DFT results

[r2SCAN] Mg3CrN3 (P6_3/mmc, hexagonal): Vzz(Mg) = 2.49 ×10²¹ V/m², EFG asymmetry (Mg) = 0.36, Mg quadrupolar coupling magnitude = 12.0 MHz, highest Mg NQR frequency = 3.51 MHz, Vzz(Cr) = -7.23 ×10²¹ V/m², EFG asymmetry (Cr) = 0.66
[r2SCAN] SrTaO3 (P4/mbm, tetragonal): Vzz(Sr) = 3.65 ×10²¹ V/m², EFG asymmetry (Sr) = 0.17, Sr quadrupolar coupling magnitude = 26.9 MHz, highest Sr NQR frequency = 4.47 MHz
[r2SCAN] LuNi2 Laves phase (Fd-3m): Vzz(Lu) = 0.00 ×10²¹ V/m², Vzz(Ni) = -3.81 ×10²¹ V/m², EFG asymmetry (Ni) = 0.00, Ni quadrupolar coupling magnitude = 14.9 MHz, highest Ni NQR frequency = 7.46 MHz
[r2SCAN] Ba2AgBiO6 (Fm-3m, cubic): Vzz(Ag) = 0.00 ×10²¹ V/m², Vzz(Ba) = 0.00 ×10²¹ V/m², Vzz(Bi) = 0.00 ×10²¹ V/m², Vzz(O) = 17.3 ×10²¹ V/m², EFG asymmetry (O) = 0.00, O quadrupolar coupling magnitude = 10.7 MHz
[r2SCAN+U] Ra2CoB6O12 (R-3, rhombohedral): Vzz(Ra) = 16.2 ×10²¹ V/m², EFG asymmetry (Ra) = 0.03, Vzz(Co) = 8.85 ×10²¹ V/m², EFG asymmetry (Co) = 0.44, Co quadrupolar coupling magnitude = 89.9 MHz, highest Co NQR frequency = 18.9 MHz
[r2SCAN] La2Mg4CoRh (Amm2, orthorhombic): Vzz(Co) = -4.38 ×10²¹ V/m², EFG asymmetry (Co) = 0.47, Co quadrupolar coupling magnitude = 44.5 MHz, highest Co NQR frequency = 9.31 MHz, Vzz(Rh) = 10.9 ×10²¹ V/m², EFG asymmetry (Rh) = 0.95
[r2SCAN+rVV10] RbKPtP2 (Cmcm, orthorhombic): Vzz(Rb) = -6.51 ×10²¹ V/m², EFG asymmetry (Rb) = 0.73, Rb quadrupolar coupling magnitude = 21.0 MHz, highest Rb NQR frequency = 11.4 MHz, Vzz(K) = 2.52 ×10²¹ V/m², EFG asymmetry (K) = 0.85
[r2SCAN+rVV10] GaRhSe3 (P2_1/m, monoclinic): Vzz(Ga) = 9.10 ×10²¹ V/m², EFG asymmetry (Ga) = 0.75, Ga quadrupolar coupling magnitude = 37.6 MHz, highest Ga NQR frequency = 20.5 MHz, Vzz(Rh) = 5.35 ×10²¹ V/m², EFG asymmetry (Rh) = 0.60